Simulation summary

compound  space group  case  method  remark  result
Rh grown pseudomorphically on W(100)  -  2 monolayers  r2SCAN+rVV10  the slab's magnetism may be an artefact  work function 4.59 eV; shortest distance from the first layer to substrate W 2.55 Å; Bader charge per atom of the first layer -0.51 e; magnitude of the top layer's Hirshfeld spin moment per atom 0.53 μB; top layer's d-band centre relative to the Fermi level -1.43 eV
AlF adlayer on the Al/Ir-terminated IrAl(110) surface  -  1.02 nm² cell  rev-vdW-DF2  the surface itself rearranges; at best metastable in rev-vdW-DF2  work function (12.7 per nm²) 4.55 eV
iridium (111) surface with adsorbed C2H5  -  1.03 nm² cell  rev-vdW-DF2  -  work function (6.8 per nm²) 4.32 eV; mean Bader charge per adsorbate (6.8 per nm²) -0.13 e; work function (7.8 per nm²) 4.03 eV; mean Bader charge per adsorbate (7.8 per nm²) -0.15 e; work function (8.7 per nm²) 3.94 eV; mean Bader charge per adsorbate (8.7 per nm²) -0.15 e
Ni grown pseudomorphically on the clean MgO(100) surface  -  1 monolayer  r2SCAN+rVV10  -  work function 4.53 eV; shortest distance from the first layer to substrate O 2.03 Å; Bader charge per atom of the first layer -0.08 e; magnitude of the top layer's Hirshfeld spin moment per atom 1.08 μB; top layer's d-band centre relative to the Fermi level -1.42 eV
Ta  Im-3m, no. 229  freestanding 1.17 nm (110) film, 5 atomic layers  PBEsol on rescaled r2SCAN geometries  this method missed its lab check on elements' work functions  work function 4.83 eV
single Mn adatom on suspended graphene with a six-atom vacancy formed by removing one hexagonal ring  -  where it lands, in a periodic sheet of 66 atoms  r2SCAN+rVV10  -  work function (on the atom's side) 4.53 eV
1,3-CHD/Ru(0001)  -  1.59 nm² cell, chd: 1,3-cyclohexadiene  rev-vdW-DF2  -  work function (2.5 per nm²) 3.67 eV; mean Bader charge per adsorbate (2.5 per nm²) -0.48 e; work function (4.4 per nm²) 3.41 eV; mean Bader charge per adsorbate (4.4 per nm²) -0.36 e
TaN  P-6m2, no. 187  freestanding 0.72 nm (0001) film, 5 atomic layers, both faces Ta-terminated  RPBE on rescaled r2SCAN geometries  this method missed its lab check on elements' work functions  work function 4.97 eV
NH adlayer on the Al-terminated Al3Ti(110) surface  -  1.4 nm² cell  rev-vdW-DF2  -  work function (0.7 per nm²) 4.13 eV; mean Bader charge per adsorbate (0.7 per nm²) -1.55 e; work function (2.1 per nm²) 3.81 eV; mean Bader charge per adsorbate (2.1 per nm²) -1.56 e; work function (4.3 per nm²) 3.44 eV; work function (12.9 per nm²) 3.16 eV
TiN(100), bare before modification, with each of 2.8 N per nm² replaced by 2 O  -  0.71 nm² cell  rev-vdW-DF2//r2SCAN+rVV10  a rebuilt layer, which a real surface needn't reach  work function 5.32 eV; change in work function from the unmodified surface 2.13 eV
an adlayer of CH on Mo(321)  -  1.11 nm² cell  rev-vdW-DF2  the surface itself rearranges  work function (9.0 per nm²) 3.94 eV; mean Bader charge per adsorbate (9.0 per nm²) -1.02 e; work function (10.8 per nm²) 3.82 eV; mean Bader charge per adsorbate (10.8 per nm²) -1.00 e; work function (12.6 per nm²) 4.20 eV; mean Bader charge per adsorbate (12.6 per nm²) -0.91 e
rearranged form of bare C54-TiSi2(001), after adsorbing 0.6 Cl per nm²  -  1.57 nm² cell  r2SCAN+rVV10  a rebuilt layer, which a real surface needn't reach  work function 4.59 eV; change in work function from the unmodified surface 0.09 eV
pseudomorphic Ru on Mg(0001)  -  1 monolayer  r2SCAN+rVV10  -  work function 4.77 eV; shortest distance from the first layer to substrate Mg 2.69 Å; magnitude of the top layer's Hirshfeld spin moment per atom 1.75 μB; top layer's d-band centre relative to the Fermi level -0.91 eV
CN adsorbate layer on the Si termination of HfSi(210) (axis convention b < c < a)  -  1.07 nm² cell  rev-vdW-DF2  the surface itself rearranges  work function (6.5 per nm²) 6.02 eV; mean Bader charge per adsorbate (6.5 per nm²) -1.09 e
Mo2N  I4_1/amd, no. 141  freestanding 0.4 nm (001) film, 6 atomic layers  PBEsol on rescaled r2SCAN geometries  this method missed its lab check on elements' work functions  work function 3.68 eV
Re grown pseudomorphically on Ag(100)  -  1 monolayer  r2SCAN+rVV10  -  work function 5.30 eV; shortest distance from the first layer to substrate Ag 2.84 Å; Bader charge per atom of the first layer 0.06 e; magnitude of the top layer's Hirshfeld spin moment per atom 0.87 μB; top layer's d-band centre relative to the Fermi level -0.64 eV
adlayer of MoCp on Mo/Si-terminated tetragonal MoSi2(110)  -  1.61 nm² cell  rev-vdW-DF2  -  work function (3.7 per nm²) 3.64 eV; mean Bader charge per adsorbate (3.7 per nm²) 0.05 e; work function (4.3 per nm²) 3.62 eV; mean Bader charge per adsorbate (4.3 per nm²) 0.05 e
CoSi  P2_13, no. 198  freestanding 2.41 nm (100) film, 44 atomic layers, both faces Co/Si-terminated and cut 0.87 Å above the next Co/Si layer  r2SCAN  this method missed its lab check on elements' work functions; magnetic here, unlike the bulk, perhaps spuriously  work function 4.52 eV
CH3C adlayer on the Ni/Si-terminated NiSi(111) surface  -  1.16 nm² cell  rev-vdW-DF2  -  work function (0.9 per nm²) 4.70 eV; mean Bader charge per adsorbate (0.9 per nm²) -1.61 e; work function (3.5 per nm²) 4.16 eV; mean Bader charge per adsorbate (3.5 per nm²) -1.61 e; work function (5.2 per nm²) 3.90 eV; mean Bader charge per adsorbate (5.2 per nm²) -1.61 e
Cl/Pt(110) with 6.9 Cl atoms nm⁻² adsorbed on the originally clean surface  -  0.87 nm² cell  RPBE//r2SCAN+rVV10  its electronic state is in doubt; r2SCAN+rVV10 missed its lab check on level shifts; r2SCAN+rVV10's magnetism here may be an artefact  work function 6.02 eV; change in work function from the unmodified surface 0.90 eV
CN adlayer on the Al-terminated RuAl(100) surface  -  1.07 nm² cell  rev-vdW-DF2  the surface itself rearranges  work function (9.3 per nm²) 6.80 eV; mean Bader charge per adsorbate (9.3 per nm²) -1.07 e
Pd grown pseudomorphically on Cu(110)  -  2 monolayers  r2SCAN+rVV10  -  work function 5.03 eV; shortest distance from the first layer to substrate Cu 2.57 Å; Bader charge per atom of the first layer -0.16 e; magnitude of the top layer's Hirshfeld spin moment per atom 0.00 μB; top layer's d-band centre relative to the Fermi level -1.81 eV
rhodium (111) surface with adsorbed CH  -  1.01 nm² cell  rev-vdW-DF2  -  work function (1.0 per nm²) 5.25 eV; mean Bader charge per adsorbate (1.0 per nm²) -0.28 e; work function (4.0 per nm²) 4.77 eV; mean Bader charge per adsorbate (4.0 per nm²) -0.28 e; work function (6.0 per nm²) 4.46 eV; mean Bader charge per adsorbate (6.0 per nm²) -0.28 e
PF3 adlayer on the Si-terminated Mo5Si3(110) surface  -  1.01 nm² cell  rev-vdW-DF2  -  work function (4.0 per nm²) 5.47 eV; mean Bader charge per adsorbate (4.0 per nm²) -0.23 e
CHC adlayer on the Si/Ti-terminated Ti5Si3(0001) surface  -  1.44 nm² cell  rev-vdW-DF2  the surface itself rearranges; a forced packing, past saturation; the program warned about an electronic state  work function (9.0 per nm²) 4.19 eV; mean Bader charge per adsorbate (9.0 per nm²) -1.71 e
Au  Fm-3m, no. 225  freestanding 1.43 nm (111) film, 6 atomic layers  r2SCAN  this method missed its lab check on elements' work functions  work function 5.19 eV
an adlayer of SiH3 on Si-terminated NbSi2(10-12)  -  1.53 nm² cell  rev-vdW-DF2  the surface itself rearranges; at best metastable in rev-vdW-DF2  work function (8.5 per nm²) 4.77 eV
Br/Ag(100) with 0.8 Br atoms nm⁻² adsorbed on the originally clean surface  -  1.33 nm² cell  r2SCAN+rVV10  this method missed its lab check on level shifts  work function 4.51 eV; change in work function from the unmodified surface 0.24 eV
OH adlayer on the Al/Ni-terminated NiAl(110) surface  -  0.94 nm² cell  rev-vdW-DF2  the surface itself rearranges  work function (12.8 per nm²) 2.35 eV; mean Bader charge per adsorbate (12.8 per nm²) -0.86 e; work function (14.9 per nm²) 3.27 eV; mean Bader charge per adsorbate (14.9 per nm²) -0.84 e
pseudomorphic Zr on O-terminated TiN(111) (1 ML O at the next N positions)  -  2 monolayers  r2SCAN+rVV10  an idealized termination  work function 4.38 eV; shortest distance from the first layer to substrate O 2.34 Å; magnitude of the top layer's Hirshfeld spin moment per atom 0.71 μB; top layer's d-band centre relative to the Fermi level 1.64 eV
PtSi  Pnma, no. 62  freestanding [010]-oriented nanowire, 1.03 nm in diameter,, 20 atoms per repeat, as Pt10Si10  RPBE on rescaled r2SCAN geometries  this method missed its lab check on elements' work functions  work function 4.68 eV
WSi2  I4/mmm, no. 139  freestanding 0.68 nm (110) film, 3 atomic layers  PBEsol on rescaled r2SCAN geometries  this method missed its lab check on elements' work functions  work function 4.37 eV